DFT results

We ran harmonic transition-state theory on RPBE//rev-vdW-DF2 on the reaction CH3NC* → CH2NC* + H* on Si-terminated MnP-type RhSi(011) (axes b < a < c) and found that its log10 of the forward rate constant in s⁻¹ (200 °C) is 1.2, its log10 of the forward rate constant in s⁻¹ (300 °C) is 3.2, its log10 of the forward rate constant in s⁻¹ (400 °C) is 4.7 and its log10 of the backward rate constant in s⁻¹ (300 °C, per site at unit coverages) is 4.0.
We ran harmonic transition-state theory on RPBE//rev-vdW-DF2 on MoOBr2* → MoBr2* + O* on Mo(111) and found that its log10 of the forward rate constant in s⁻¹ (200 °C) is 7.4, its log10 of the forward rate constant in s⁻¹ (300 °C) is 8.4, its log10 of the forward rate constant in s⁻¹ (400 °C) is 9.1 and its log10 of the backward rate constant in s⁻¹ (300 °C, per site at unit coverages) is 8.4.
When the reaction cyclo[CH2CH2CH2CH2CH2CH2]* → cyclo[CH2CH2CH2CH2CH2CH]* + H* on Al-terminated RuAl(100) is calculated with harmonic transition-state theory on RPBE//rev-vdW-DF2 (remark: the reactant is unbound in this method, so this means little), the log10 of the forward rate constant in s⁻¹ (200 °C) is -4.1, the log10 of the forward rate constant in s⁻¹ (300 °C) is -1.3 and the log10 of the forward rate constant in s⁻¹ (400 °C) is 0.7.
When SiCl3* → SiCl2* + Cl* on Ru(0001) is calculated with harmonic transition-state theory on rev-vdW-DF2 (remark: this method missed its lab check on barriers), the log10 of the forward rate constant in s⁻¹ (200 °C) is 11.6, the log10 of the forward rate constant in s⁻¹ (300 °C) is 11.9, the log10 of the forward rate constant in s⁻¹ (400 °C) is 12.0 and the log10 of the backward rate constant in s⁻¹ (300 °C, per site at unit coverages) is 4.4.
When the reaction CuO(dmap)* → Cu(dmap)* + O* on Cu(111) (dmap: 1-dimethylamino-2-propoxide) is calculated with harmonic transition-state theory on r2SCAN+rVV10//rev-vdW-DF2 (remark: the same calculation in rev-vdW-DF2 missed its lab check on barriers; the saddle has no imaginary mode on a rigid slab), the log10 of the forward rate constant in s⁻¹ (200 °C) is 9.1, the log10 of the forward rate constant in s⁻¹ (300 °C) is 9.7, the log10 of the forward rate constant in s⁻¹ (400 °C) is 10.1 and the log10 of the backward rate constant in s⁻¹ (300 °C, per site at unit coverages) is 11.5.
We ran harmonic transition-state theory on r2SCAN+rVV10//rev-vdW-DF2 on CH2CCCHCHCHCC(ads) → CH2CCCHCHCH(ads) + C2(ads) on mixed-terminated (Al/Ir) IrAl(110) (remark: the same calculation in rev-vdW-DF2 missed its lab check on barriers) and found that its log10 of the forward rate constant in s⁻¹ (200 °C) is 0.4, its log10 of the forward rate constant in s⁻¹ (300 °C) is 2.5, its log10 of the forward rate constant in s⁻¹ (400 °C) is 4.1 and its log10 of the backward rate constant in s⁻¹ (300 °C, per site at unit coverages) is 2.9.
We ran harmonic transition-state theory on optB88-vdW//rev-vdW-DF2 on the reaction Ni(EtCp)2* + H* → Ni(EtCp)* + EtCpH* on Si-terminated NiSi2(111) (EtCpH: 1-ethylcyclopentadiene) (remark: the same calculation in rev-vdW-DF2 missed its lab check on barriers; the path may rise further; only an estimate, as no saddle converged) and found that its log10 of the forward rate constant in s⁻¹ (200 °C, per site at unit coverages) is 1.7, its log10 of the forward rate constant in s⁻¹ (300 °C, per site at unit coverages) is 3.8, its log10 of the forward rate constant in s⁻¹ (400 °C, per site at unit coverages) is 5.3 and its log10 of the backward rate constant in s⁻¹ (300 °C, per site at unit coverages) is -12.2.
We ran harmonic transition-state theory on RPBE//rev-vdW-DF2 on cleavage of oxygen from surface-bound MoOBr4, with MoBr4 and O both staying adsorbed, on Mo3Si(110) terminated by silicon and found that its log10 of the forward rate constant in s⁻¹ (200 °C) is 7.9, its log10 of the forward rate constant in s⁻¹ (300 °C) is 8.8, its log10 of the forward rate constant in s⁻¹ (400 °C) is 9.4, its log10 of the backward rate constant in s⁻¹ (300 °C, per site at unit coverages) is 6.9 and its log10 of the reaction probability per collision from the gas (300 °C) is 0.0.
When the reaction AlCpI* → Al(Cp)* + I* on Al-terminated θ-CuAl2(001) is calculated with harmonic transition-state theory on RPBE//rev-vdW-DF2 (remark: the saddle has no imaginary mode on a rigid slab), the log10 of the forward rate constant in s⁻¹ (200 °C) is 4.2, the log10 of the forward rate constant in s⁻¹ (300 °C) is 5.3, the log10 of the forward rate constant in s⁻¹ (400 °C) is 6.1 and the log10 of the backward rate constant in s⁻¹ (300 °C, per site at unit coverages) is 5.2.
When the fragmentation of surface-bound Mo(OH)N into surface-bound MoN and OH on the (001) face of beta-Mo2N terminated by molybdenum and nitrogen is calculated with harmonic transition-state theory on r2SCAN+rVV10//rev-vdW-DF2 (remark: the same calculation in rev-vdW-DF2 missed its lab check on barriers), the log10 of the forward rate constant in s⁻¹ (200 °C) is -2.2, the log10 of the forward rate constant in s⁻¹ (300 °C) is 0.4, the log10 of the forward rate constant in s⁻¹ (400 °C) is 2.2 and the log10 of the backward rate constant in s⁻¹ (300 °C, per site at unit coverages) is 9.8.
When bond cleavage in Ta(NH3)I4* yielding Ta(NH2)I4* + H* on ε-TaN(10-11) terminated by N atoms is calculated with harmonic transition-state theory on RPBE//rev-vdW-DF2 (remark: only an estimate, as no saddle converged; further bonds break past the saddle), the log10 of the forward rate constant in s⁻¹ (200 °C) is 5.2, the log10 of the forward rate constant in s⁻¹ (300 °C) is 6.5, the log10 of the forward rate constant in s⁻¹ (400 °C) is 7.5 and the log10 of the backward rate constant in s⁻¹ (300 °C, per site at unit coverages) is -3.2.
We ran harmonic transition-state theory on r2SCAN+rVV10//rev-vdW-DF2 on the formation of surface-bound ethylcyclopentadienyl and SiI from adsorbed cyclo[C(CH2CH3)(SiI)CHCHCHCH] on the mixed Ni–Si termination of NiSi(111) (remark: the same calculation in rev-vdW-DF2 missed its lab check on barriers) and found that its log10 of the forward rate constant in s⁻¹ (200 °C) is 5.5, its log10 of the forward rate constant in s⁻¹ (300 °C) is 7.0, its log10 of the forward rate constant in s⁻¹ (400 °C) is 8.1 and its log10 of the backward rate constant in s⁻¹ (300 °C, per site at unit coverages) is -4.1.